Simulation summary

La-Mn-Co compound LaMnCo [Imma]
functional: PET-OMat-S (machine-learned potential)
lowest zone-centre optic mode frequency (negative when imaginary): 81.26 cm⁻¹

BeZnSeTe [Pmm2]
functional: PBE+D3(BJ)
lowest zone-centre optic mode frequency (negative when imaginary): 44.14 cm⁻¹

tetragonal MoGe<sub>2</sub>, -0.5% biaxial strain parallel to (001)
functional: PET-OMat-S (machine-learned potential)
lowest zone-centre optic mode frequency (negative when imaginary): 178.8 cm⁻¹

Zn<sub>3</sub>HgTe<sub>4</sub> (zinc mercury telluride) [P6<sub>3</sub>mc]
functional: Stillinger-Weber (force field)
lowest zone-centre optic mode frequency (negative when imaginary): 46.41 cm⁻¹

Be-Ru-Pt compound Be<sub>2</sub>RuPt [P4/mmm]
functional: DFT (PBEsol)
lowest zone-centre optic mode frequency (negative when imaginary): 116.9 cm⁻¹

CaCuFe<sub>4</sub>O<sub>8</sub> (calcium copper iron oxide) [R3m]
functional: PET-OMat-S (machine-learned potential)
lowest zone-centre optic mode frequency (negative when imaginary): 121.4 cm⁻¹

SrMnO<sub>3</sub> (strontium manganese oxide) [P6<sub>3</sub>/mmc]
functional: DFT (r2SCAN)
lowest zone-centre optic mode frequency (negative when imaginary): -62.31 cm⁻¹

Bi2Te3 [R-3m]
functional: PBE+D3(BJ)
lowest zone-centre optic mode frequency (negative when imaginary): 43.09 cm⁻¹

Mn-Fe-Co-In compound MnFeCoIn [F-43m]
functional: PET-OMat-S (machine-learned potential)
lowest zone-centre optic mode frequency (negative when imaginary): 160.1 cm⁻¹

Ge<sub>5</sub>Si [Imm2], -3% strain along the [100] axis, no transverse cell relaxation
functional: DFT (LDA)
lowest zone-centre optic mode frequency (negative when imaginary): 79.79 cm⁻¹

SnSi2 [I-4m2], -1.6% biaxial strain in the (110) plane
functional: PET-MAD-S 1.6 (machine-learned potential)
lowest zone-centre optic mode frequency (negative when imaginary): 70.45 cm⁻¹

HfTiS4 [I41/amd]
functional: MACE-MPA-0+D3(BJ) (machine-learned potential)
lowest zone-centre optic mode frequency (negative when imaginary): -36.40 cm⁻¹

GeSi<sub>2</sub> [P-3m1]
functional: DFT (r2SCAN)
lowest zone-centre optic mode frequency (negative when imaginary): 77.62 cm⁻¹

WMoS4, sheet, +4% biaxial strain in its plane
functional: DFT (LDA)
lowest zone-centre optic mode frequency (negative when imaginary): 133.9 cm⁻¹

Al<sub>3</sub>As<sub>2</sub>Sb [P3m1]
functional: MACE-MPA-0 (machine-learned potential)
lowest zone-centre optic mode frequency (negative when imaginary): 55.24 cm⁻¹

Cd2HfTiO6 [I4/m]
functional: SevenNet-0 (machine-learned potential)
lowest zone-centre optic mode frequency (negative when imaginary): -177.9 cm⁻¹

Ge<sub>3</sub>Si [P3m1], [0001], [11-20] shear strain component = +4.5%
functional: Tersoff (force field)
lowest zone-centre optic mode frequency (negative when imaginary): 116.2 cm⁻¹

Ta-W compound TaW<sub>3</sub> [Pm-3n]
functional: MACE-MPA-0 (machine-learned potential)
lowest zone-centre optic mode frequency (negative when imaginary): 75.76 cm⁻¹

TaNbMo<sub>2</sub>P<sub>4</sub> (tantalum niobium molybdenum phosphide) [Pmm2]
functional: MACE-MPA-0 (machine-learned potential)
lowest zone-centre optic mode frequency (negative when imaginary): 82.89 cm⁻¹

InGa<sub>3</sub>Sb<sub>4</sub> (indium gallium antimonide) [R3m]
functional: PET-OMat-S (machine-learned potential)
lowest zone-centre optic mode frequency (negative when imaginary): 28.85 cm⁻¹

CuGaSSe, sheet
functional: DFT (PBE)
lowest zone-centre optic mode frequency (negative when imaginary): -32.51 cm⁻¹

full-Heusler NbFe2Al [Fm-3m]
functional: DFT (PBE)
lowest zone-centre optic mode frequency (negative when imaginary): 228.4 cm⁻¹

Ba<sub>2</sub>HfZrP<sub>4</sub> (barium hafnium zirconium phosphide) [P4mm]
functional: MACE-MPA-0 (machine-learned potential)
lowest zone-centre optic mode frequency (negative when imaginary): 44.39 cm⁻¹

Ge<sub>3</sub>Si<sub>5</sub> [P3m1], -1.5% biaxial (0001) strain at constant perpendicular cell length
functional: DFT (PBEsol)
lowest zone-centre optic mode frequency (negative when imaginary): 60.05 cm⁻¹